a Ge dangling bond (backed by two Ge and one Si) with added Cl near the interface of SiO2 on relaxed Si0.25Ge0.75(001), 0.5 Å into the Si0.25Ge0.75 from interface 2 by HISS (remark: one site in one model; the site was built around H, so may be tight; a lower structure may be missing; not checked against measurements) => passivation reaction energy relative to Cl2 molecules, with the Fermi level at Si0.25Ge0.75 midgap (negative if exothermic) -2.17 eV, HCl-based passivation reaction energy with 1/2 H2 by-product (negative if exothermic), Fermi energy at mid-gap of Si0.25Ge0.75 -1.15 eV
a Si dangling bond (backed by two O and one Si) with added Cl near the interface of SiO2 on Si(001) (model 2), 0.9 Å into the amorphous SiO2 from interface 1 by HISS (remark: one site in one model; the defect moves or rebonds away from this site; the site was built around H, so may be tight; a lower structure may be missing; not checked against measurements) => passivation energy E_pass vs. molecular Cl2 (EF = Ev + Eg/2 of Si, exothermic if negative) -1.87 eV, ΔE_rxn for passivation (HCl in, 1/2 H2 out, EF at Si midgap, neg. = exothermic) -0.85 eV